Calculated properties

Crystal, Space group, Method, Result
Ag2HgSnSSe3, "Cm, #8", PBEsol, K0 54 GPa
SiGe7, "I-42m, #121", PBEsol, formation energy 0.0 eV per atom